At the r2SCAN+rVV10 level, kotulskite (palladium monotelluride) (space group P63/mmc) (uniaxial strain ∥ [1-100]: +2.4%, transverse dimensions constant) (remark: doubtful) shows a mean Fermi velocity ⟨vF⟩ of 5.743 10⁵ m/s.
According to LDA, tetragonal ZrIr2Ga (space group P4/mmm) (remark: doubtful) has a mean Fermi velocity ⟨vF⟩ of 5.843 10⁵ m/s.
At the MS2 level, CaTiPd2 (space group P4/mmm) (remark: doubtful) shows a mean Fermi velocity ⟨vF⟩ of 3.446 10⁵ m/s.
According to r2SCAN, cubic YAu2Al (space group Fm-3m) (remark: doubtful) has a mean Fermi velocity ⟨vF⟩ of 8.280 10⁵ m/s.
According to HSE06, cubic Al3Y (space group Pm-3m) (using the Mg3Y cell parameters) (remark: doubtful) has a mean Fermi velocity ⟨vF⟩ of 4.771 10⁵ m/s.
At the LDA level, CV2 (space group P-3m1) (-2.4% uniaxial strain along [11-20]) (remark: doubtful) shows a mean Fermi velocity ⟨vF⟩ of 2.254 10⁵ m/s.
At the LDA level, cubic Hf2MnIr (space group Fm-3m) (remark: doubtful) shows a mean Fermi velocity ⟨vF⟩ of 3.080 10⁵ m/s.
According to WC, L10 InMg (remark: doubtful) has a mean Fermi velocity ⟨vF⟩ of 12.71 10⁵ m/s.
According to SCAN+rVV10, orthorhombic SrYGa2 (space group Amm2) has a mean Fermi velocity ⟨vF⟩ of 2.947 10⁵ m/s.
According to AM05, tetragonal Zr2NiIn (space group P4/mmm) has a mean Fermi velocity ⟨vF⟩ of 2.896 10⁵ m/s.
According to BLYP, orthorhombic RhPtZnGa (space group Pmmm) (remark: doubtful) has a mean Fermi velocity ⟨vF⟩ of 5.593 10⁵ m/s.
At the MGGAC level, cubic HfZrMo2 (space group Fm-3m) shows a mean Fermi velocity ⟨vF⟩ of 4.292 10⁵ m/s.
According to TM, rhombohedral Ba2AgGa (space group R3m) (remark: doubtful) has a mean Fermi velocity ⟨vF⟩ of 2.609 10⁵ m/s.
At the LDA level, CuSnSb2 (space group Cmmm) (remark: doubtful) shows a mean Fermi velocity ⟨vF⟩ of 9.027 10⁵ m/s.
According to PBEsol, tetragonal Ca2AgIn (space group P4/mmm) (remark: doubtful) has a mean Fermi velocity ⟨vF⟩ of 4.826 10⁵ m/s.
At the r2SCAN+rVV10 level, ZnYGaSn (space group Pmmm) (remark: doubtful) shows a mean Fermi velocity ⟨vF⟩ of 6.875 10⁵ m/s.